r2SCAN predicts that tetragonal CuGa2AsSe2 (I-4m2, No. 119) has a mean on site force constant (Cu) of 66 N/m, a mean on site force constant (Ga) of 147 N/m, a mean on site force constant (As) of 189 N/m and a mean on site force constant (Se) of 140 N/m.

r²SCAN+rVV10 predicts that triclinic C10H6CoN6NaO8 (P-1, No. 2) has a mean on site force constant (Na) of 51 N/m, a mean on site force constant (Co) of 569 N/m, a mean on site force constant (C) of 822 N/m, a mean on site force constant (O) of 412 N/m, a mean on site force constant (N) of 698 N/m and a mean on site force constant (H) of 233 N/m.

r²SCAN+U and HSE06 gives tetragonal CrGeMoO6 (P42nm, No. 102) an elastic constant (C11) of 334 GPa, an elastic constant (C12) of 212 GPa, an elastic constant (C13) of 175 GPa, an elastic constant (C33) of 469 GPa, an elastic constant (C44) of 140 GPa and an elastic constant (C66) of 239 GPa.

r2SCAN gives monoclinic Y2CrO6 (C2/c, No. 15) (remark: without LO-TO splitting) a highest zone-center phonon frequency of 978 cm⁻¹.

r2SCAN gives Ho2O2S (P-3m1) a vibrational free energy (50 K) of 51 meV/atom, a vibrational free energy (100 K) of 49 meV/atom, a vibrational free energy (200 K) of 37 meV/atom, a vibrational free energy (298 K) of 16 meV/atom, a vibrational free energy (600 K) of -86 meV/atom and a vibrational free energy (1000 K) of -280 meV/atom.

r²SCAN + spin-orbit coupling gives hexagonal AgCuGa2O4 (P-6m2, No. 187) (remark: The undoped crystal's own electrons and holes change the coefficient by 10 μV/K or more up to 10¹⁹ per cm³ at 600 K and up to 10²⁰ at 900 K, and the second set's often at heavier doping and lower temperature too. Those values, of which some even have their sign reversed, hang on the gap, and on giving electrons and holes the same relaxation time. r2SCAN usually makes a gap too narrow. HSE06 gives these bands a gap of 1.64 eV) a undoped Seebeck coefficient (a, 600 K) of -186 μV/K, a undoped Seebeck coefficient (a, 900 K) of -99 μV/K, a undoped Seebeck coefficient (c, 600 K) of -526 μV/K and a undoped Seebeck coefficient (c, 900 K) of -368 μV/K.

HSE06 + spin-orbit coupling gives holes in rhombohedral As2TeSe2 (R3m, No. 160) a Seebeck coefficient at 300 K (doping 1e+18 per cm³) of 552 μV/K, a Seebeck coefficient at 300 K (doping 1e+19 per cm³) of 356 μV/K, a Seebeck coefficient at 300 K (doping 1e+20 per cm³) of 178 μV/K and a Seebeck coefficient at 300 K (doping 1e+21 per cm³) of 56 μV/K.

r²SCAN+U and HSE06 gives GaGeMoO6 (P42nm) an elastic constant (C11) of 331 GPa, an elastic constant (C12) of 198 GPa, an elastic constant (C13) of 176 GPa, an elastic constant (C33) of 485 GPa, an elastic constant (C44) of 138 GPa and an elastic constant (C66) of 229 GPa.

PBEsol + spin-orbit coupling predicts that orthorhombic SrSn (Cmcm, No. 63) has a plasma energy of 2.8 eV, a root mean square Fermi speed of 0.47 ×10⁶ m/s, a coupling weighted logarithmic mean phonon energy of 10 meV, a coupling weighted root mean square phonon energy of 12 meV, a lambda times mean square phonon energy of 37 meV² and a phonon energy below which half of lambda lies of 11 meV.

HSE06 gives orthorhombic zinc metastannate (ZnSnO3) (Pnma, No. 62) an electronic permittivity of 4.18, a refractive index of 2.04, a birefringence of 0.021, a reflectance below the gap of 0.118 and an electronic polarisability of 6.75 Å³ per formula unit.

r2SCAN predicts that monoclinic Ag2B2Se3S (C2, No. 5) (remark: signs depend on the cell's orientation) has a Pockels coefficient (r41) of -0.99 pm/V and a Pockels coefficient (r22) of -0.15 pm/V.

r2SCAN gives monoclinic Ga4SiO8 (C2/m, No. 12) a static dielectric constant of 10.6.